{"formula": "Sc3Co2Zn3", "sg": "P-62m, hexagonal", "case": "neutral native Zn interstitial (Zn(i)), 24 atoms per supercell", "xc": "r2SCAN+rVV10", "density of states N(E) averaged over approximately EF ± 0.4 eV [states/eV per atom]": 0.714}